Calculated properties

| formula | symmetry | system | method | remark | result |
|---|---|---|---|---|---|
| ZnCdMg$_2$Se$_4$ | I-42m, no. 121 | - | PBEsol | - | formation enthalpy -0.91 eV atom⁻¹ |
| Zn$_7$Pt$_4$Ca$_3$ | P-1, no. 2 | Ta replacing Ca (18-fold site), 1 in 6 | r2SCAN+SOC | doubtful: it includes the strain energy of another functional's geometry | ΔE$_{sub}$ 2.33 eV |
| InPt$_6$W | P4/mmm, no. 123 | - | r2SCAN | - | a 3.966 Å; lattice parameter c 8.018 Å |
| Sr$_2$SbBr | I4$_1$/amd, no. 141 | (110) surface, 9.2 Å film | r2SCAN | - | calculated band-gap energy 1.26 eV |
| La6In2Sb | - | (10-10) film, about 8 Å thick (on the ordered crystal's own axes), with Al for the outermost In | r2SCAN | - | work function 2.98 eV |
| CaSr$_3$Ba$_4$Te$_8$ | R-3m, no. 166 | - | TM | - | directionally averaged hole effective mass (harmonic mean) 0.423 m_e |
| AlAg$_6$ | C2/m, no. 12 | (001) surface, 18.8 Å film | PBEsol | - | E$_{surf}$ 1.22 J/m^2 |
| AlInCu$_2$S$_2$Se$_2$ | C2, no. 5 | (100) surface, 8.3 Å film | HSE06 | - | E$_{surf}$ 0.90 J/m^2 |
| Ta$_2$ZrN | P4/nmm, no. 129 | (100) surface, 9.9 Å film | r2SCAN | - | electronic density of states near the Fermi level (within about 0.2 eV) 0.658 states/eV per atom |
| CdHgTe2 | P3m1 | (11-20) surface, 9.2 Å film | HSE03 | - | E$_{vac}$ − E$_{CBM}$ 3.90 eV |
| HgSr$_2$Ge | Fm-3m, no. 225 | - | r2SCAN | - | cell volume per atom 29.7 Å³ per atom |
| Cr$_2$FeS$_4$ | C2/m, no. 12 | (001) surface, 15.3 Å film | BEEF-vdW | doubtful: the result may have an error that comes from the set-up or the analysis | work function 5.25 eV |
| CuPt$_2$SrSi$_2$ | P-3m1, no. 164 | (10-10) surface, 10.8 Å film | HSEsol | - | calculated band-gap energy 0.00 eV |
| V$_4$Sr$_6$AsO$_{15}$ | R3m, no. 160 | - | r2SCAN | - | a 5.631 Å; lattice parameter c 42.19 Å |
| Ru4NiSi5 | C2/m | (100) surface, 11.7 Å film | LDA | - | work function 5.09 eV |
| CdSiSb$_2$ | I-42d, no. 122 | (110) surface, 9.0 Å film | PBEsol | - | E$_{surf}$ 0.51 J/m^2 |
| In3GaN4 | I-42m | - | GFN1-xTB (tight binding) | - | cell volume per atom 16.1 Å³ per atom |
| Li2TlAsS4 | I-42m | - | TM | - | electron effective mass m* 0.84 m_e |
| Bi$_2$Ag$_3$CuO$_8$ | P-1, no. 2 | - | SevenNet-0 (machine-learned potential) | - | cell volume per atom 13.2 Å³ per atom |
| Tl2ZrBr6 | R-3 | Hf substituting for Zr, 1 in 4 | evGW0@r2SCAN | - | calculated largest gap near E$_F$ 4.587 eV; calculated occupied-unoccupied gap 4.587 eV |
| In$_2$Ni$_9$La | P4/mbm, no. 127 | (100) surface, 4.1 Å film | AM05 | - | work function 4.33 eV |
| CrMgO$_3$ | R-3, no. 148 | (10-11) surface, 8.2 Å film | HSEsol | doubtful: it includes the strain energy of another functional's geometry | E$_{surf}$ 1.09 J/m^2 |
| InAuTe$_2$ | Pccm, no. 49 | 2D sheet, 2 layers | HSE06+D3 | - | calculated band-gap energy 1.94 eV |
| Ta2Al | - | (101) film, about 10 Å thick, with Ga for the outermost Al | HSE06 | - | electronic density of states near the Fermi level (within about 0.2 eV) 0.589 states/eV per atom |